First-principles data

formula  space group  system  theory  result
ScCuSi  P6̄2m  -  r2SCAN meta-GGA  PDOS(E_F) of scandium 3d orbitals per eV per atom of Sc 0.31; PDOS(E_F) of copper 3d orbitals per eV per atom of Cu 0.043; PDOS(E_F) of silicon 3p orbitals per eV per atom of Si 0.093
Sr2Au4GeSb3  P-4m2  -  r2SCAN+rVV10  minimum gold–antimony bond distance d_min 2.66 Å; minimum gold–germanium bond distance d_min 2.74 Å; minimum strontium–antimony bond distance d_min 3.51 Å
ScCu₆Al₆  Immm  -  r2SCAN meta-GGA  small-sphere absorption in water over the 400–700 nm range 14 μm²/μm³; small-sphere absorption in water over the 700–1350 nm range 4.8 μm²/μm³
Sr₃Au₂As₄  C2/m  -  r2SCAN+rVV10  5d-projected electron count per Au site in the occupied bands 9.7; barycentre of the filled part of the Au 5d band referenced to the Fermi energy -5.00 eV; 4s-projected electron count per As site in the occupied bands 1.8; barycentre of the filled part of the As 4s band referenced to the Fermi energy -10.83 eV; 4p-projected electron count per As site in the occupied bands 4.2; barycentre of the filled part of the As 4p band referenced to the Fermi energy -2.89 eV
SrCaRu₂O₆  Pmc2₁  -  r2SCAN meta-GGA  computed energy gap 0.00 eV
TlAuSe  Imma  -  r2SCAN+rVV10  interband contribution to ε_2 at 3 eV 15; interband contribution to ε_2 at 5 eV 7.6
AgCu₂F₄  C2/c  -  HSE06 hybrid DFT  computed minimum vertical gap between the valence and conduction bands 0.39 eV
Ca₃AgAu₄  P4/mmm  -  r2SCAN meta-GGA  minimum silver–gold bond distance d_min 3.02 Å; minimum calcium–gold bond distance d_min 3.02 Å
Sc2V3Ge4  P21/c  -  r2SCAN meta-GGA  mean Bader charge on scandium atoms 1.50 e; mean Bader charge on vanadium atoms 0.84 e; mean Bader charge on germanium atoms -1.38 e
Ti5As3  P63/mcm  -  r2SCAN meta-GGA  heat of formation -0.96 eV atom⁻¹
Sr₄PdPt₃  Pmm2  -  r2SCAN meta-GGA  shear modulus 24.5 GPa; Young modulus 63.6 GPa; Poisson's ratio σ 0.30; crystallographic density D_x 8.15 g cm⁻³; bulk modulus 51.3 GPa; A_U 0.22
MgNi2Sn  P63/mmc  -  r2SCAN meta-GGA  resistivity × MFP, worst axis 13.0 ×10⁻¹⁶ Ω m²
Cs2NpI2Br4  I4/mmm  -  r2SCAN+U  EFG tensor eigenvalue V_zz for Cs 1.15 ×10²¹ V/m²; EFG asymmetry parameter η at the Cs site 0.00; magnitude of e²qQ/h at the Cs site 0.095 MHz; highest zero-field quadrupole resonance frequency of the Cs nuclei 0.020 MHz; EFG tensor eigenvalue V_zz for I 14.1 ×10²¹ V/m²; EFG asymmetry parameter η at the I site 0.00
ZnVSi₂O₆  C2/c  -  r2SCAN+U  elastic constant C44 63.0 GPa; elastic constant C55 48.6 GPa; elastic constant C66 73.5 GPa; elastic constant C15 19.8 GPa; elastic constant C25 21.8 GPa; elastic constant C35 36.9 GPa
USb₂  P4/nmm  recoil-free γ-ray resonance absorption by antimony-121  r2SCAN+rVV10  mean isomer shift δ with respect to InSb -0.15 mm/s
LaYGe2  Amm2  -  r2SCAN meta-GGA  shear modulus 46.6 GPa; Young modulus 116 GPa; Poisson's ratio σ 0.24; crystallographic density D_x 6.19 g cm⁻³; bulk modulus 74.4 GPa; A_U 0.63
Hf₂PtAu₃  P4mm  -  r2SCAN meta-GGA  mean Bader charge on hafnium atoms 1.92 e; mean Bader charge on platinum atoms -1.14 e; mean Bader charge on gold atoms -0.90 e
Rb₄AgI₂Br  P2/m  -  r2SCAN with spin–orbit coupling  spin splitting ΔE_VB 0.00 meV; linear-in-k valence-band spin-splitting parameter 0.00 eV Å; spin-orbit-induced spin splitting in the conduction band 0.00 meV; conduction-band spin-splitting coefficient α 0.00 eV Å
Pd₉CuSb₂  P4/mmm  -  r2SCAN meta-GGA  4d-projected electron count per Pd site in the occupied bands 9.4; barycentre of the filled part of the Pd 4d band referenced to the Fermi energy -2.71 eV; 3d-projected electron count per Cu site in the occupied bands 9.8; barycentre of the filled part of the Cu 3d band referenced to the Fermi energy -1.90 eV; 5s-projected electron count per Sb site in the occupied bands 1.6; barycentre of the filled part of the Sb 5s band referenced to the Fermi energy -9.83 eV
C₈H₄N₈  P2₁  -  HSE06 hybrid DFT  computed energy gap 3.91 eV
BaSnBi  Immm  -  r2SCAN+rVV10  mean imaginary dielectric constant ε₂ due to interband transitions at wavelengths of 800 to 2500 nm 20
Ca₂CoRh₂Ir₂B₄  Fmmm  recoil-free γ-ray resonance absorption by iridium-193  r2SCAN meta-GGA  isomer shift at Ir nuclei with respect to a metallic Ir absorber 0.03 mm/s
LiNbAs2O6  C2  -  r2SCAN with spin–orbit coupling  spin splitting ΔE_VB 14 meV; spin-orbit-induced spin splitting in the conduction band 7 meV; conduction-band spin-splitting coefficient α 0.09 eV Å
MoSe₂Cl₁₂  Fdd2  -  r2SCAN+U+rVV10  hole effective mass along b 6.1 m0; m_h* (∥ a) 7.6 m0; effective mass of holes in the c direction 19 m0